ordered Mo0.25W0.75 (Immm, #71) was studied in HSE06 (remark: without LO-TO splitting), where its highest-frequency Γ mode without LO–TO splitting equals 269 cm^-1.